crystal	symmetry	system	theory	remark	result
ordered Ge₀.₅Si₀.₅C	#115	Sb incorporated on the Ge sublattice (SbGe), 1 in 8	PBE	-	substitution energy E_sub 2.77 eV
NaBiO₂(001) slab	#15	9.6 Å film	revPBE	-	CBM depth below vacuum 2.31 eV
titanium aluminide(010) slab	#12	4.4 Å film	PBE	doubtful: it includes the strain energy of another functional's geometry	surface energy per unit area 1.92 J/m^2
FePtPd₂Ni₄	#99	Ir incorporated on the Pt sublattice (IrPt), 1 in 4	r²SCAN	-	density of electronic states g(E) within roughly 0.4 eV on either side of the Fermi level 0.908 states/eV per atom; spin polarization ratio near the Fermi energy -60.84 %; M_tot per cell 30.07 μ_B; maximum site-projected spin moment 3.274 μ_B
ordered Hf₀.₅Ti₀.₅C(11-20) slab	#166	6.3 Å film	LDA	-	surface energy per unit area 3.89 J/m^2
Li₂FeTe₂	#115	W incorporated on the Fe sublattice (WFe), 25% W	revTPSS	not the ground state	density of electronic states g(E) within roughly 0.4 eV on either side of the Fermi level 0.465 states/eV per atom; spin polarization ratio near the Fermi energy -92.30 %; M_tot per cell 8 μ_B; maximum site-projected spin moment 3.218 μ_B
cubic Laves phase Au₂Bi	-	neutral missing Au atom (VAu), 24-atom cell, Au-rich	PBE	-	energy of formation 1.04 eV
KAlMo2O8	P-3m1	(10-10) surface, 4.9 Å film	PBE	-	CBM depth below vacuum 5.82 eV
In3GaSe4	Pm	sheet, 1 layer	HSEsol	-	calculated bandgap 2.39 eV
rock-salt scandium nitride	-	neutral interstitial Li (Liᵢ), 32-atom cell, N-rich	PET-MAD-S 1.6 (machine-learned potential)	-	energy of formation 2.45 eV
MnTiAsSb(11-20) slab	#156	5.6 Å film	PBE	-	surface energy per unit area 1.16 J/m^2
TiTaC	-	(11-20) thin film, about 9 Å thick, with V for the outermost Ta	PBEsol	-	work function Φ 3.47 eV
InSbSe₃	#160	-	PET-OMAD-S+D3(BJ) (machine-learned potential)	-	bulk modulus B 49 GPa
Ti₃Nb₂N₅(110) slab	#139	4.3 Å film	PBE	-	work function Φ 2.62 eV
ordered YTa₀.₅Nb₀.₅O₄	#5	N incorporated on the O sublattice (NO) (site 2 of 4), 12.5% N	mBJ	-	M_tot per cell 1 μ_B; maximum site-projected spin moment 0.572 μ_B
CaPd2As2	-	(100) film, about 9 Å thick (on the ordered crystal's own axes), with P for the outermost As	PBEsol	doubtful	density of electronic states g(E) within roughly 0.2 eV on either side of the Fermi level 0.515 states/eV per atom